[PBEsol+SOC] PtVSe₃Te, I_Se (site 3 of 3) in a sheet, 16.7% I doping: work function = 4.77 eV
[PBEsol] AlZn₂La₃ in P4/mmm, (110) surface plane, 10.4 Å thick: work function = 2.94 eV
[r2SCAN+SOC] ZnIrTaMg in F4̄3m, (110) surface plane, 13.3 Å thick: work function = 4.41 eV
[HSE06] CuRh₂W in I4/mmm, (100) surface plane, 7.7 Å thick: work function = 4.76 eV
[r2SCAN] Pd₃FeTi₄ in P4/mmm, (110) surface plane, 8.0 Å thick: work function = 4.12 eV
[HSE06] TiHfGe in P6̄2m, (101̄0) surface plane, 12.1 Å thick: work function = 3.80 eV
[LDA] UAs in Pm3̄m, (110) surface plane, 7.3 Å thick: work function = 3.71 eV
[PBEsol] Nb6FeAs2 in P-62m, (10-10) surface, 12.2 Å film: work function = 4.18 eV
[rev-vdW-DF2] V₃S₂ in I4/mmm, nanosheet, number of layers: 3: work function = 4.51 eV
[PBEsol] ZnCr₄V₅ in P4/mmm, (101) surface plane, 8.6 Å thick: work function = 3.93 eV
[r2SCAN] CuPt₂, (0001)-cut slab, roughly 13 Å in thickness, outermost Pt sites occupied by Ni: work function = 4.98 eV
[r2SCAN+D3(BJ)-ATM] VFrTe₂ in C2/c, (100) surface plane, 11.3 Å thick: work function = 3.63 eV
[HSE06] CuNi₂Sb, (110)-cut slab, roughly 10 Å in thickness, outermost Cu sites occupied by Zn: work function = 4.57 eV
[r2SCAN] Al₂PtCa, (112̄0)-cut slab, ≈9-Å-thick layer with the outermost Al substituted by Mg, indices in the ordered crystal's lattice basis: work function = 3.56 eV
[r2SCAN] TaNi4Ga in C2/m, (010) surface, 7.8 Å film: work function = 4.62 eV
[r2SCAN] ZrHfGe₂ in Pmc2₁, (010) surface plane, 16.0 Å thick: work function = 3.82 eV
[r2SCAN+SOC] SnCuPd in I4/mmm, (001) surface plane, 6.8 Å thick (remark: doubtful): work function = 4.57 eV
[BEEF-vdW] Ga₂Ca₈Si in C2/m, (100) surface plane, 8.5 Å thick: work function = 2.88 eV
[HSE06] ZnRh₅Fe₄ in P4/mmm, (110) surface plane, 8.4 Å thick: work function = 4.61 eV
[HSE06] Co₃Si in I4/mmm, (100) surface plane, 3.5 Å thick: work function = 4.12 eV
[PBEsol] Ag₇Pt₃ in Pmm2, (110) surface plane, 6.9 Å thick: work function = 4.98 eV
[HSE06] GaIn₂Mg₅ in I4/mmm, (100) surface plane, 8.9 Å thick: work function = 3.89 eV
[PBEsol] InPd₂Pu₂ in P4/mbm, (101) surface plane, 6.9 Å thick (remark: not the ground state): work function = 3.28 eV
[PBEsol] RhLiS₂ in P3̄m1, (101̄0) surface plane, 9.3 Å thick: work function = 5.29 eV